DFT results

Calculations on a (100)-oriented MnP-type tungsten monophosphide surface (Pnma, No. 62) (8.5 Å thick) with r2SCAN meta-GGA (remark: doubtful: it includes the strain energy of another functional's geometry) yield a surface energy of 2.40 J/m2.
Calculations on GeSb2Se2Te2 (R3m) with r2SCAN+rVV10 (remark: doubtful: it includes the strain energy of another functional's geometry) yield a heat of formation of -0.15 eV/atom.